crystal & space group & system & functional & remark & result \\
\hline
monoclinic HfO2 & P21/c & In on Hf's site next to Y on Hf's site, charge -1, spin 1/2, about C1 symmetry, nucleus: O with 3 Hf at 2.06 to 2.13 Å, 2.54 Å from the atom with the most spin & HSE06 & this charge is never the stable one & isotropic ¹⁷O hyperfine constant A_iso -14.0 MHz; anisotropic ¹⁷O hyperfine coupling constant b (A∥ = a + 2b) -12.0 MHz; electric quadrupole interaction constant eQV_zz/h of O-17 -1.08 MHz; asymmetry parameter η 0.72; local spin population from Voronoi analysis 0.068 electrons; local s-channel spin population (PAW-sphere projection) 0.002 electrons \\
theta-Al2O3 & C2/m & N on O's site next to N on O's site, charge -1, spin 1/2, on the O site with 3 Al at a mean 1.79 Å and the O site with 3 Al at a mean 1.79 Å, about C2h symmetry, nucleus: O with 3 Al at 1.75 to 1.87 Å, 3.04 Å from the atom with the most spin, mean of 2 alike & r2SCAN on HSE06 geometries & this charge is never the stable one; in a test radical the isotropic part was over 25% off the all-electron value & isotropic ¹⁷O hyperfine constant A_iso -3.19 MHz; anisotropic ¹⁷O hyperfine coupling constant b (A∥ = a + 2b) -1.81 MHz \\